Calculations on Gd2CdSe4 (I-42d) with r²SCAN yield a magnetic moment of 0.00 μB/atom.
Calculations on RaFe4S7 (P1) with r²SCAN yield a magnetic moment of 0.00 μB/atom.
Calculations on La5CSb3 (P63/mcm) with r²SCAN yield a magnetic moment of 0.00 μB/atom.
Calculations on MnBr2 (Cm) with r2SCAN+rVV10 yield a magnetic moment of 0.83 μB/atom.
Calculations on Sr2PI (P63/mmc) with HSEsol yield a magnetic moment of 0.00 μB/atom.
Calculations on YMnGa (P-62m) with r²SCAN (remark: the magnetic order is undecided) yield a magnetic moment of 0.00 μB/atom.
With r²SCAN, we obtain for UB3C3 (Pm-3n) a magnetic moment of 0.43 μB/atom.
With r²SCAN, we obtain for Mn2VGa (Fm-3m) a magnetic moment of 1.11 μB/atom. Experiment gives it a saturation moment per atom of 0.415 μB (L2_1).
With HSEsol, we obtain for Cs2GeI2Cl2 (Fmm2) a magnetic moment of 0.00 μB/atom.
Calculations on Cs2LiInSb2 (Ibam) with PBE yield a magnetic moment of 0.00 μB/atom.
Calculations on RbNaSiO3 (C2/m) with r²SCAN yield a magnetic moment of 0.00 μB/atom.
Calculations on LiCeRu (Pnma) with r²SCAN yield a magnetic moment of 0.00 μB/atom.
Calculations on KCu3S2 (C2/m) with HSE06 yield a magnetic moment of 0.00 μB/atom.
With PBE, we obtain for CsMnGeTe4 (I222) a magnetic moment of 0.00 μB/atom.
Calculations on CsKFe2S4 (P-1) with r²SCAN yield a magnetic moment of 0.00 μB/atom.
With HSE06, we obtain for Ba3Ho4O9 (R32) (remark: 4f moments left out) a magnetic moment of 0.00 μB/atom.